Simulation summary

Crystal; System; Theory; Remark; Harmonic free energy of adsorption at 10 Pa and 200 °C [eV]; Harmonic free energy of adsorption at 10 Pa and 300 °C [eV]; Harmonic free energy of adsorption at 10 Pa and 400 °C [eV]
ZnI2/Mo(110); -; RPBE//rev-vdW-DF2; "the same calculation in rev-vdW-DF2 missed its lab check on binding energies; a bond is so stretched that an adsorbate may be little more than its pieces; some starts fell apart, so it may be short-lived"; -1.06; -0.82; -0.57
H2(ads) on the mixed Mo–Si termination of tetragonal MoSi2(110); -; r²SCAN+rVV10//rev-vdW-DF2; the same calculation in rev-vdW-DF2 missed its lab check on binding energies; 0.28; 0.47; 0.67
C2H4/Ru(0001); -; r²SCAN+rVV10//rev-vdW-DF2; the same calculation in rev-vdW-DF2 missed its lab check on binding energies; -0.53; -0.27; -0.02
Cu(111) surface with adsorbed Cu(acac)2; acac: acetylacetonate; optB88-vdW//rev-vdW-DF2; the same calculation in rev-vdW-DF2 missed its lab check on binding energies; -0.44; -0.16; 0.12
H2O adsorbate on (021)-oriented C49 TiSi2 terminated by its Si plane (lattice constants a < c < b); -; r²SCAN+rVV10//rev-vdW-DF2; the same calculation in rev-vdW-DF2 missed its lab check on binding energies; 0.63; 0.84; 1.05
CH3C(CH2)OH/Ir(111); -; rev-vdW-DF2; this method missed its lab check on binding energies; -0.15; 0.14; 0.43
RhF3/Rh(111); -; RPBE//rev-vdW-DF2; "the same calculation in rev-vdW-DF2 missed its lab check on binding energies; some starts fell apart, so it may be short-lived"; -1.12; -0.84; -0.57
CH4* on Al/Ni-terminated NiAl(110); -; rev-vdW-DF2; this method missed its lab check on binding energies; 0.69; 0.85; 1.00